Computed values

Formula & Space group & Functional & Modulus of rigidity (Hill average) [GPa] & Young's modulus E in the Hill approximation [GPa] & Highest zone-center phonon frequency of the computed cell [cm-1] & CuInAl$_{4}$O$_{8}$–CuInGa$_{4}$O$_{8}$ mixing energy (F$\bar{4}$3m endmembers as reference) [meV per atom] & ν (Hill average) & Polycrystalline longitudinal sound velocity [km/s] \\
\hline
Al$_{2}$CuGa$_{2}$InO$_{8}$ & Imm2 & MACE-MPA-0 (machine-learned potential) & 63.63 & 168.8 & 694.4 & 4.621 & 0.326 & 6.698 \\